Computed values

Ag1 La1 Li2 P2 [P-3m1, no. 164] (-1.5% strain applied along the [0001] axis) was studied in r2SCAN+SOC, where its energy relative to the unstrained cell equals 1.551 meV/atom and its uniaxial stress, positive in tension equals -1.826 GPa.